B3LYP-D4/C-PCM with 12 explicit outer waters run on [Ti(C3H5O3)(OH)(H2O)3]²⁺(aq), octahedral, singlet, ligand bound by 1 alcohol O and 1 carboxyl O, protonated at carboxyl O; ligand, in any protonation state: L-lactate finished: d_mean(Ti–O_alc) = 1.830 angstrom, average Ti–O bond distance for coordinated carboxy groups = 2.193 angstrom, mean Ti–O(hydroxo) distance = 1.755 angstrom, mean bond length ⟨Ti–O_w⟩ = 2.065 angstrom, number of hydrogen bonds accepted from the solute by outer-shell water molecules = 8, count of accepted hydrogen bonds from outer-sphere water = 1